Simulation summary

1. fcc Rh Σ5 (310)[001] symmetric tilt grain boundary with Co segregant, substitutional at Rh site, 1.09 solute atoms/nm²: PBEsol + Landauer transport (remark: the same calculation in r2SCAN missed its lab check on pure metals' clean boundaries; what a magnetic solute adds depends strongly on the functional; may not be converged) specific resistance of one spin channel alone (spin up) 1.07 fΩ m², specific resistance of one spin channel alone (spin down) 1.08 fΩ m²
2. fcc Ir(111) / L10 TiAl(101) junction, from bottom to top, 4:2 cell coincidence, strain no more than 2.5%, close-packed rows aligned: LDA + Landauer transport (remark: the same calculation in r2SCAN missed its lab check on sharp joins of pure metals; an idealized interface; its magnetic state is unsure) specific resistance of one spin channel alone (spin up) 2.23 fΩ m², specific resistance of one spin channel alone (spin down) 2.23 fΩ m²
3. substitutional Mn on the Ni site at the Σ5(310)[001] symmetric tilt grain boundary of CsCl-type NiAl, 1.29 solutes per nm² of boundary: LDA + Landauer transport (remark: the same calculation in r2SCAN missed its lab check on pure metals' clean boundaries; what a magnetic solute adds depends strongly on the functional; may not be converged) specific resistance of one spin channel alone (spin up) 1.09 fΩ m², specific resistance of one spin channel alone (spin down) 1.89 fΩ m²
4. the B20 CoSi(001) / 7 atomic planes of Ta-terminated rock-salt TaN(111) / B20 CoSi(001) junction, listed from the bottom up, matched at 5:12:5 surface cells, strained by up to 2.7%, each crystal's close-packed rows turned from the last one's by 7° then 7°: PBEsol + Landauer transport (remark: the same calculation in r2SCAN missed its lab check on sharp joins of pure metals; an idealized interface; may not be converged; sensitive to the cell, as the crystal has few channels; its magnetic state is unsure) specific resistance of one spin channel alone (spin up) 61.6 fΩ m², specific resistance of one spin channel alone (spin down) 61.5 fΩ m²
5. Mo at the Σ11 (113)[1-10] symmetric tilt grain boundary in fcc Cu, substituting for Cu, 1.18 solute atoms per nm²: r2SCAN + Landauer transport (remark: this method missed its lab check on pure metals' clean boundaries; what a magnetic solute adds depends strongly on the functional; the functionals differ on the solute's moment; may not be converged) specific resistance of one spin channel alone (spin up) 0.750 fΩ m², specific resistance of one spin channel alone (spin down) 0.772 fΩ m²
6. Mn substituting for Al at the Σ5 (210)[001] symmetric tilt grain boundary in L12 Al₃Sc, 0.89 solutes per nm² of boundary: PBEsol + Landauer transport (remark: the same calculation in r2SCAN missed its lab check on pure metals' clean boundaries; what a magnetic solute adds depends strongly on the functional; may not be converged) specific resistance of one spin channel alone (spin up) 4.06 fΩ m², specific resistance of one spin channel alone (spin down) 3.56 fΩ m²
7. Co at the symmetric (112̄3)[11̄00] tilt GB in Ru (hcp), substitutional at Ru site, 3.63 solute atoms/nm²: LDA + Landauer transport (remark: the same calculation in r2SCAN missed its lab check on pure metals' clean boundaries; the solute changed the boundary's structure; what a magnetic solute adds depends strongly on the functional; the functionals differ on the solute's moment; may not be converged) specific resistance of one spin channel alone (spin up) 1.23 fΩ m², specific resistance of one spin channel alone (spin down) 1.27 fΩ m²
8. Ru/a-Ti₂ON/Ru junction with an approximately 10 Å film of melt-quenched Ti₂ON between hcp Ru(0001) slabs, 3 small samples computed, value for the lowest in energy, bottom layer written first and top layer last, close-packed atomic rows parallel: LDA + Landauer transport (remark: the same calculation in r2SCAN missed its lab check on sharp joins of pure metals; a learned potential made the glass; the film is partly ordered; its magnetic state is unsure) specific resistance of one spin channel alone (spin up) 10.9 fΩ m², specific resistance of one spin channel alone (spin down) 10.9 fΩ m²
9. substitutional Ni on the Al site at the Σ5(310)[001] symmetric tilt grain boundary of CsCl-type RuAl, 3.55 solutes per nm² of boundary: LDA + Landauer transport (remark: the same calculation in r2SCAN missed its lab check on pure metals' clean boundaries; what a magnetic solute adds depends strongly on the functional; the functionals differ on the solute's moment; may not be converged; its magnetic state is unsure) specific resistance of one spin channel alone (spin up) 4.60 fΩ m², specific resistance of one spin channel alone (spin down) 4.60 fΩ m²
10. bcc Mo(110) / D022 Al3V(112) junction, listed bottom to top, common cell with 11:3 surface unit cells, peak strain 0.7%, successive crystals' close-packed directions rotated 18°: r2SCAN + Landauer transport (remark: this method missed its lab check on sharp joins of pure metals; an idealized interface; sensitive to the cell, as the crystal has few channels) specific resistance of one spin channel alone (spin up) 24.0 fΩ m², specific resistance of one spin channel alone (spin down) 26.0 fΩ m²